Simulation summary

Calculations on the reaction O-H* + SnMe(NMe2)3 → O-SnMe(NMe2)2* + HNMe2 (first ligand exchange) on α-cristobalite SiO2(101) with 4.9 single silanols per nm² (1.63 nm² cell) with HSE06-D3(BJ)//r2SCAN+rVV10 (remark: r2SCAN+rVV10 missed its lab check on barriers; a barrierless path may exist) yield a reaction barrier with respect to the adsorbed initial state of 0.17 eV, a transition state energy E_TS referenced to the non-interacting reactants of -1.25 eV, a reverse energy barrier from the product state before desorption of 0.64 eV and an overall kinetic barrier (largest E_later − E_earlier over all pairs of states, counting desorption) of 0.43 eV.